Formula  Symmetry  System  Method  Relative Sb-p weight at the valence band edge of the isolated layer [%]  Se s-orbital character of the VBM in the freestanding monolayer [%]  Relative Se-p weight at the valence band edge of the isolated layer [%]  Ga s-orbital character of the CBM in the freestanding monolayer [%]  Ga p-orbital character of the CBM in the freestanding monolayer [%]  In s-orbital character of the CBM in the freestanding monolayer [%]
trigonal GaInSbSe  P3̄m1  orbitals: Ga In Sb Se  r2SCAN+rVV10  79  0.00  1  6  0.00  40